DFT results

Compound	Symmetry	Case	Functional	Remark	Result
individual molybdenum atom adsorbed on Ta(110) with 1/4 ML of molybdenum embedded in the first atomic layer	-	-	r²SCAN+rVV10	this method missed its lab check on metal adatoms; the added element's arrangement is assumed	adatom adsorption energy E$_{ads}$ (gas-phase atom as zero, negative if bound) -5.044 eV
Si–C bond cleavage by aqueous OH⁻ in the low-k organosilicate cluster model SiF$_3$-CH$_3$	-	6 further explicit waters, etchant at 1 mol/L, associative path	PBE0-D3(BJ)/SMD//B3LYP-D4	this method missed its lab check	effective activation Gibbs energy at 25 °C (maximum rise above the lowest preceding minimum, reactants included) 135.0 kJ/mol; decadic logarithm of the Eyring–Polanyi rate per bond in s⁻¹ at 25 °C with etchant at 1 mol dm⁻³ -10.9
the aqueous oxidation of the Si-Ge bond of Si(GeH3)2(OH)-GeH3 (a cluster model of SiGe) by peracetic acid	-	3 further explicit waters, etchant at 1 mol/L, multistep oxidation	r²SCAN-D4/SMD//B3LYP-D4	this method missed its lab check; ωB97M-V's barriers for Ge and SiGe are far above those from measured etch rates	effective activation Gibbs energy at 25 °C (maximum rise above the lowest preceding minimum, reactants included) 66.8 kJ/mol; decadic logarithm of the Eyring–Polanyi rate per bond in s⁻¹ at 25 °C with etchant at 1 mol dm⁻³ 1.1
Al_2/1T-PtSe$_2$ (monolayer)	-	lowest form found, unreacted with the surface	rev-vdW-DF2	the same calculation in r2SCAN+rVV10 missed its lab check; rests on an intact structure that is metastable against reacting with the surface	energy gain per atom on clustering of isolated adatoms (positive if clustering is favourable) 0.03 eV; single-atom removal energy, referenced to an isolated adatom on the surface 0.07 eV; formation energy per atom with respect to bulk metal 1.28 eV; E$_b$/n relative to isolated gas-phase atoms (positive = bound) 2.07 eV
polar o-phase of ZrO$_2$ (Pca2_1) with Sn substituting 3.12% of the cations and 3.12% of the O sites left vacant without charge compensation	-	stress-free, one quasi-random Zr31SnO62 cell, uniform polarization reversal with the polar and spacer layers swapping roles	HSE06 on r²SCAN+rVV10 geometries	-	calculated bandgap (at the transition state) 2.43 eV
Hf$_{0.5}$Zr$_{0.5}$O$_2$:Er (Pca2₁, 6.25% cation-site substitution, 1.56% of O sites vacant for charge balance)	-	(001) film at 0% biaxial strain, one quasi-random Hf15Zr15Er2O63 cell, single domain, axis 1 the long one and 3 along the polarization as counted from fluorite	DFT (r2SCAN)	not checked against measurements	e$_{33}$ -1.23 C/m²; e$_{31}$ -1.52 C/m²; e$_{32}$ -1.53 C/m²; e$_{15}$ -0.24 C/m²; e$_{24}$ 0.65 C/m²
reaction Ru(C2H5)Cp(CO)2* + O* → Ru(C2H4)Cp(CO)2* + OH* on Ru(10-15) precovered with 5.9 O per nm²	-	1.69 nm² cell	harmonic transition-state theory on r²SCAN+rVV10//rev-vdW-DF2	the same calculation in rev-vdW-DF2 missed its lab check on clean surfaces' barriers; the layer rearranges into a higher form than its reference, and a lower one may exist; the search may have missed a lower arrangement of the layer; may be too fast, as any rise to the separated fragments isn't counted	log10 k$_{fwd}$ (s⁻¹ per site, unit coverages) at 200 °C -7.1; log10 k$_{fwd}$ (s⁻¹ per site, unit coverages) at 300 °C -3.6; log10 k$_{fwd}$ (s⁻¹ per site, unit coverages) at 400 °C -1.0
amorphous Ga$_2$O$_3$	-	Ga atom (with a share of the trapped electrons; neighbours O at 1.90, 1.95 and 2.06 Å; nearest metal Ga at 2.63 Å; 1.64 Å from the defect) at an O vacancy (charge 0; the missing O was bonded to 2 Ga; nearest metals Ga at 1.3 Å, Ga at 1.6 Å, Ga at 3.0 Å, Ga at 3.5 Å and Ga at 3.7 Å)	DFT (r2SCAN)	such values missed their lab check; a learned potential made the glass; includes a lasting rearrangement of the glass	NQCC C_Q for Ga-71 27.7 MHz; asymmetry η$_Q$ of the quadrupole coupling tensor 0.84
YF3(010)	-	reaction Y(CH3)3* → Y vacancy + Y(CH3)3(g) at a top Y atom (originally bonded to 8 F), 1.66 nm² cell	HSE06-D3(BJ)//r²SCAN+rVV10	not checked against measurements	energy to desorb the etch product 4.62 eV
gas-phase dissociative ionization e⁻ + TiCp(OH)2 → TiCp(OH) + OH⁺ + 2 e⁻	-	-	r²SCAN-D4//ωB97X-D3(BJ)	not checked against measurements	thermochemical threshold at 0 K 17.89 eV
ZB AlN containing 8.33% calcium and 8.33% zirconium (cation basis)	-	stress-free, one quasi-random Al40Ca4Zr4N48 cell	r²SCAN+rVV10	-	cell volume normalised by the number of cation sites 22.54 Å³
α-quartz silicon(IV) oxide	P3$_2$21, no. 154	As–H complex ($\mathrm{As_{Si}}$–$\mathrm{H_{i}}$), net spin 1 μB at charge -1 and 0 μB at charge -2, in a metastable form at charge -1	HISS	one charge is never the lowest (negative U); the pair isn't bound at some charges; one vibration describes it poorly; such values missed their lab check	Huang–Rhys factor for lattice relaxation after the charge-state change -2 → -1, evaluated in charge state -1 58; effective vibrational energy ħΩ of the charge -1 state along the -1/-2 configuration coordinate 32 meV; Huang–Rhys factor for lattice relaxation after the charge-state change -1 → -2, evaluated in charge state -2 83; effective vibrational energy ħΩ of the charge -2 state along the -1/-2 configuration coordinate 22 meV; FWHM at 0 K of the luminescence from hole capture by a centre of charge -2 0.62 eV
C (carbon)	Fd-3m, no. 227	in compression along [111], other stresses relaxed	RPBE	-	σ$_{true}$ (compression positive) at compressive strain ε = 12% 188.0 GPa; σ$_{true}$ (compression positive) at compressive strain ε = 14% 228.9 GPa; σ$_{true}$ (compression positive) at compressive strain ε = 16% 272.3 GPa; σ$_{true}$ (compression positive) at compressive strain ε = 18% 317.9 GPa; σ$_{true}$ (compression positive) at compressive strain ε = 20% 365.1 GPa; σ$_{true}$ (compression positive) at compressive strain ε = 22% 412.6 GPa
reaction Mo(CH2CHCH2)Cp(CO)2(g) + 8 HCOOH(g) → Mo(s) + 18 CO(g) + 13 H2(g)	-	-	ωB97M(2) with measured sublimation enthalpies	the same calculation in ωB97M-V missed its lab check	Δ$_r$H(298 K) 12.78 eV
bare copper(111)	-	HfI4 adsorbed on a full inhibitor layer of pyridine (bound by pyridine → C5H4N* + ½ H2; 4.7 per nm²), 1.48 nm² cell, gas at 10 Pa	transition-state theory on optB88-vdW//r²SCAN+rVV10	not checked against measurements; with estimated vibrations	log10(θ) at adsorption-desorption equilibrium for the intact molecule, 250 °C, reactions ignored -7.5
Al3 Hf2	Fdd2, no. 43	r2SCAN structure, axes c < a < b	HSE06 + Boltzmann transport with a constant relaxation time	the same calculation in r2SCAN missed its lab check on Hall coefficients for a constant mean free path	initial slope dρ_H/dB of the ordinary Hall resistivity for B ∥ a at 295 K (negative if electron-like) 3.67 ×10⁻¹⁰ m³/C; ordinary Hall coefficient R$_0$ at 295 K in a weak field parallel to b (negative for electron-like carriers) 3.12 ×10⁻¹⁰ m³/C; 295 K low-field ordinary Hall coefficient (B along c, electrons negative, holes positive) 4.70 ×10⁻¹⁰ m³/C; low-field ordinary Hall constant at 295 K, averaged over field directions (positive if hole-like) 3.83 ×10⁻¹⁰ m³/C